Am(HF)(BF4)2F in P21/m was studied in HSE06 hybrid DFT, where its calculated band-gap energy equals 3.50 eV. Within HSE06 hybrid DFT, CrPbCsF6 in Imma, #74 is found to have a calculated band-gap energy of 4.82 eV. Li3LaNp2S6 in C2/m was studied in r2SCAN meta-GGA, where its calculated band-gap energy equals 0.93 eV. Within r2SCAN meta-GGA, langbeinite-type W3Mg2Cs2O12 is found to have a calculated band-gap energy of 5.39 eV. Within HSE06 hybrid DFT, PbAs2O6 in P-31m, #162 is found to have a calculated band-gap energy of 3.86 eV. CrPSe3S in C2/m, #12 was studied in HSE06 hybrid DFT, where its calculated band-gap energy equals 1.44 eV. InNi2Se3 in P-3m1, #164 was studied in HSE06 hybrid DFT, where its calculated band-gap energy equals 0.00 eV. BiSbI6 in C2, #5 was studied in HSE06 hybrid DFT, where its calculated band-gap energy equals 2.62 eV.